{"formula": "cubic AsGa", "case": "pair made of a Be dopant on a Ga site and a missing As atom (BeGa–VAs), charge -1, spin 1/2, about Cs symmetry, nucleus: Ga with 3 As at 2.51 to 2.64 Å and 1 Ga at 2.85 Å, 3.55 Å from the atom with the most spin, mean of 2 alike", "xc": "r2SCAN on HSE06 geometries", "remark": "this charge is never the stable one; the isotropic part lacks core polarization; in a test radical the isotropic part was over 25% off the all-electron value", "⁶⁹Ga isotropic hyperfine coupling [MHz]": 231, "⁶⁹Ga anisotropic hyperfine parameter b (A∥ = a + 2b) [MHz]": 9.86}
{"formula": "wurtzite GaN", "sg": "P6_3mc, no. 186", "case": "pair made of a Fe dopant on a Ga site and a Ge dopant on a Ga site (FeGa–GeGa), charge +1, spin 5/2, about Cs symmetry, nucleus: Ga with 4 N at 1.93 to 1.99 Å, 3.18 Å from the atom with the most spin, mean of 2 alike", "xc": "DD-PBE0 on HSE06 geometries", "remark": "the isotropic part lacks core polarization", "⁶⁹Ga isotropic hyperfine coupling [MHz]": 7.63, "⁶⁹Ga anisotropic hyperfine parameter b (A∥ = a + 2b) [MHz]": 1.11}
{"formula": "monoclinic ZrO2", "sg": "P21/c", "case": "Ga on Zr's site next to Ga on Zr's site, charge -1, spin 1/2, about C1 symmetry, nucleus: Ga with 6 O at 1.93 to 2.07 Å, part of the defect, 1.98 Å from the atom with the most spin", "xc": "r2SCAN on HSE06 geometries", "remark": "this charge is never the stable one; the isotropic part lacks core polarization; in a test radical the isotropic part was over 25% off the all-electron value", "⁶⁹Ga isotropic hyperfine coupling [MHz]": -71.2, "⁶⁹Ga anisotropic hyperfine parameter b (A∥ = a + 2b) [MHz]": -0.76}
{"formula": "zinc-blende GaP", "case": "Os dopant on a Ga site (OsGa), charge 0, spin 1/2, about C3v symmetry, nucleus: Ga with 4 P at 2.36 to 2.37 Å, 3.93 Å from the atom with the most spin, mean of 3 alike", "xc": "HSE06", "remark": "the isotropic part lacks core polarization", "⁶⁹Ga isotropic hyperfine coupling [MHz]": 197, "⁶⁹Ga anisotropic hyperfine parameter b (A∥ = a + 2b) [MHz]": 9.35}
{"formula": "beta-Ga2O3", "sg": "C2/m, no. 12", "case": "pair made of a Li dopant on a Ga site and a Ti dopant on a Ga site (LiGa–TiGa), charge +2, spin 3/2, on the Ga site with 4 O at a mean 1.84 Å and the Ga site with 6 O at a mean 2.00 Å, about Cs symmetry, nucleus: Ga with 6 O at 1.93 to 2.05 Å, 2.03 Å from the atom with the most spin, mean of 2 alike", "xc": "PBEsol on HSE06 geometries", "remark": "the ground state is unsure; the isotropic part lacks core polarization", "⁶⁹Ga isotropic hyperfine coupling [MHz]": -24.6, "⁶⁹Ga anisotropic hyperfine parameter b (A∥ = a + 2b) [MHz]": -0.26}
{"formula": "ordered Hf0.5Zr0.5O2", "sg": "Pc, no. 7", "case": "pair made of a Ga dopant on a Hf site and a W dopant on a Hf site (GaHf–WHf), polar orthorhombic phase, Hf and Zr in alternate (001) planes, charge -2, spin 3/2, about C1 symmetry, nucleus: Ga with 6 O at 1.93 to 2.19 Å, part of the defect, 3.52 Å from the atom with the most spin", "xc": "DD-PBE0 on HSE06 geometries", "remark": "the isotropic part lacks core polarization", "⁶⁹Ga isotropic hyperfine coupling [MHz]": 32.6, "⁶⁹Ga anisotropic hyperfine parameter b (A∥ = a + 2b) [MHz]": 0.65}
{"formula": "diamond cubic Si", "sg": "Fd-3m, no. 227", "case": "pair made of substitutional Ga and substitutional Te (GaSi–TeSi), charge 0, spin 1/2, about C3v symmetry, nucleus: Ga with 3 Si at 2.37 Å and 1 Te at 2.72 Å, part of the defect, 4.32 Å from the atom with the most spin", "xc": "r2SCAN on HSE06 geometries", "remark": "the cell is far too small for this state; sensitive to the k-mesh; the isotropic part lacks core polarization; in a test radical the isotropic part was over 25% off the all-electron value", "⁶⁹Ga isotropic hyperfine coupling [MHz]": 17.7, "⁶⁹Ga anisotropic hyperfine parameter b (A∥ = a + 2b) [MHz]": 3.44}
{"formula": "α-Al2O3", "sg": "R-3c, no. 167", "case": "pair made of a Ga dopant on an Al site and a missing O atom (GaAl–VO), charge +1, spin 1/2, about C1 symmetry, nucleus: Ga with 5 O at 1.90 to 2.06 Å, part of the defect and with the most spin", "xc": "r2SCAN on HSE06 geometries", "remark": "this charge is never the stable one; the isotropic part lacks core polarization; in a test radical the isotropic part was over 25% off the all-electron value", "⁶⁹Ga isotropic hyperfine coupling [MHz]": 1298, "⁶⁹Ga anisotropic hyperfine parameter b (A∥ = a + 2b) [MHz]": 56.8}
{"formula": "4H-CSi", "case": "pair made of a F dopant on a C site and a Ga dopant on a Si site (FC–GaSi), 4H polytype, charge +1, spin 1/2, on the hexagonal site of Si and the quasi-cubic site of C, about C1 symmetry, nucleus: Ga with 3 C at 1.94 to 1.95 Å, part of the defect, 3.44 Å from the atom with the most spin", "xc": "r2SCAN on HSE06 geometries", "remark": "this charge is never the stable one; the isotropic part lacks core polarization; in a test radical the isotropic part was over 25% off the all-electron value", "⁶⁹Ga isotropic hyperfine coupling [MHz]": 59.4, "⁶⁹Ga anisotropic hyperfine parameter b (A∥ = a + 2b) [MHz]": 18.4}
{"formula": "argutite (GeO2)", "case": "Ga dopant on a Ge site (GaGe), charge 0, spin 1/2, about Cs symmetry, nucleus: Ga with 6 O at 1.88 to 2.06 Å, part of the defect, 2.06 Å from the atom with the most spin", "xc": "HSE06", "remark": "the isotropic part lacks core polarization", "⁶⁹Ga isotropic hyperfine coupling [MHz]": -33.2, "⁶⁹Ga anisotropic hyperfine parameter b (A∥ = a + 2b) [MHz]": -0.51}
{"formula": "indium gallium zinc oxide (InGaZnO4)", "sg": "P2/m, no. 10", "case": "pair made of a Li dopant on a Zn site and a Mg dopant on a Zn site (LiZn–MgZn), Ga and Zn ordered in rows, charge +1, spin 1, about Cs symmetry, nucleus: Ga with 4 O at 1.84 to 1.87 Å, 2.67 Å from the atom with the most spin, mean of 2 alike", "xc": "DD-PBE0 on HSE06 geometries", "remark": "the isotropic part lacks core polarization", "⁶⁹Ga isotropic hyperfine coupling [MHz]": -17.9, "⁶⁹Ga anisotropic hyperfine parameter b (A∥ = a + 2b) [MHz]": 0.26}